DFT results

At the r2SCAN level, a (112̄0) slab of AgAlSe₂ (silver aluminum selenide) (#166) (d_slab = 7.4 Å) shows an EA of 3.90 eV.
According to optPBE-vdW, an isolated sheet of TiS₂I₂ has an EA of 5.22 eV.
According to AM05, Sc₂HfIr₉ (#123) has an electronic density of states near the Fermi level (within about 0.4 eV) of 0.902 states/eV per atom.
According to HSE06, N at the O position in LaNbPO (#129) (on 1 of 8 sublattice sites) has a substitution energy of 4.73 eV.